Simulation summary

| crystal | space group | case | method | remark | surface energy per unit area [J/m²] |
|---|---|---|---|---|---|
| Ga₂In₂N₃As(11-20) slab | P3m1 | 8.9 Å thick | vdW-DF3-opt1 | doubtful: it includes the strain energy of another functional's geometry | 0.83 |
| LiTlSe2 | I-42d | (110) surface, 4.2 Å film | WC | doubtful: it includes the strain energy of another functional's geometry | 0.26 |
| MgAgAs-type SnAuTm(110) slab | - | 4.7 Å thick | DFT (r2SCAN) | - | 0.90 |
| ScZr3In3 | P63/m | (0001) surface, 12.2 Å film | DFT (r2SCAN) | - | 1.22 |